We ran DFT-PBEsol on S substituting for F in LiF2H [R-3m] (1 in 16) and found that its net spin magnetic moment per cell is 1 μB.

We ran DFT-r2SCAN on the (112̄0) hexagonal yttrium vanadium nitride YVN₂ surface [P6₃/mmc] (7.7 Å thick film) (remark: doubtful) and found that its net spin moment is 0.19 μB per atom.